Crystal; Space group; System; Method; Result; expt.
ScAsTe; P4/nmm; -; SCAN+rVV10; average DOS within approximately ±0.2 eV of the Fermi level 0.359 states/eV per atom; -
NbCo3; I4/mmm; -; DFT-PBEsol; net spin moment 0.5 Bohr magnetons per atom; NbCo3 (C15, Fd-3m): saturation moment per atom 0.128 μB
Sr3Ta2TiO9; P-3m1; under uniaxial strain of -2.4% in the [11-20] direction; DFT-PBEsol; "average DOS within approximately ±0.4 eV of the Fermi level 0.217 states/eV per atom; ΔE vs. the undeformed cell 5.356 meV atom⁻¹; uniaxial stress σ (positive in tension) -5.489 GPa"; -
TiNb5C3; R3; -; vdW-DF2; average DOS within approximately ±0.2 eV of the Fermi level 0.628 states/eV per atom; -